Calculated properties

At the PBEsol level, a defect pair of an aluminum-site vacancy and a nitrogen interstitial (V_Al–N_i) in Al3Cu2 (P-3m1) (vacancy on the 2d Al site, in a hole beside the vacant site) (remark: not checked against measurements; a lower pair with a displaced host atom isn't counted; only metastable, as the same atoms are lower as a pair) shows a defect formation energy relative to the lowest-energy N site at the Cu-rich limit where a native defect becomes spontaneous of 1.27 eV, a defect formation energy relative to the lowest-energy N site at the Al-rich limit where a native defect becomes spontaneous of 1.85 eV and a formation energy relative to the most stable N site, at the midpoint of the chemical potential range of 1.51 eV.